Calculated properties

When BaCo2Ge2 in I4/mmm, tetragonal is calculated with DFT-r2SCAN (remark: With all its spins parallel, the crystal lies 26 meV per spin above this order in r2SCAN, which is far less than in the model. So its spins don't follow the model, and none of these values can be relied on), the average spin moment ms per Co site including the moments it induces is 1.07 μ_B.